DFT-r2SCAN predicts that SrPt2Al5 (Immm) has a resistivity times mean free path along worst axis of 22.0 ×10⁻¹⁶ Ω m².
r²SCAN+rVV10 gives C7H5NO3S (P21/c) a field gradient Vzz (N) of -7.93 ×10²¹ V/m², a field gradient's asymmetry (N) of 0.44, a quadrupole coupling size (N) of 3.92 MHz, a highest NQR line (N) of 3.37 MHz, a field gradient Vzz (S) of 6.05 ×10²¹ V/m² and a field gradient's asymmetry (S) of 0.14.
DFT-r2SCAN predicts that ZrNi15Sn4 (P4/mmm) has a bulk modulus of 187 GPa.
DFT-r2SCAN predicts that WRhZn (P4/nmm) has a mean Bader charge (W) of 0.43 e, a mean Bader charge (Rh) of -0.64 e and a mean Bader charge (Zn) of 0.21 e.
r²SCAN+rVV10 predicts that FrEuCl3 (I4/mcm) has a magnetic moment of 1.40 μB/atom.
DFT-r2SCAN predicts that Gd2Re2Si2B (C2/m) has a mean Bader charge (Gd) of 1.58 e, a mean Bader charge (Re) of -0.52 e, a mean Bader charge (Si) of -0.60 e and a mean Bader charge (B) of -0.91 e.
DFT-r2SCAN gives HfZr2Fe3 (P4/mmm) a theoretical band gap with spin-orbit coupling of 0.00 eV.
DFT-r2SCAN predicts that Ba2Au2Al6Si3 (I4mm) has a states at Fermi level with spin-orbit coupling of 0.33 per eV per atom.
DFT-r2SCAN gives La2Pd2Al3 (C2/m) a volume of 21.6 Å³/atom.
DFT-r2SCAN gives Y8Si5As (I-4) a wavelength (dip in reflectance) of 420 nm and a reflectance (dip in reflectance) of 36 %.
DFT-r2SCAN predicts that TaPd4Au4 (I4/mmm) has a states at Fermi level with spin-orbit coupling of 0.31 per eV per atom.
DFT-HSE06 gives Ba6SnGe2 (Immm) a theoretical band gap of 0.47 eV.
r²SCAN shifted to the HSE06 gap predicts that BaPt2S3 (P41212) has a refractive index at 589 nm (across c) of 2.82 and a refractive index at 589 nm (along c) of 3.32.
DFT-r2SCAN gives RaCa(BO3)F (Cm) a nearest neighbours (B–O) of 1.38 Å, a nearest neighbours (Ca–F) of 2.23 Å and a nearest neighbours (Ra–O) of 2.77 Å.
DFT-r2SCAN predicts that Sc3Ag4Si4 (Immm) has a resistivity times mean free path along worst axis of 34.0 ×10⁻¹⁶ Ω m².
DFT-r2SCAN gives SrAuZn2In (Imm2) a reflectance (450 nm) of 53 %, a reflectance (550 nm) of 70 %, a reflectance (633 nm) of 72 % and a reflectance (650 nm) of 72 %.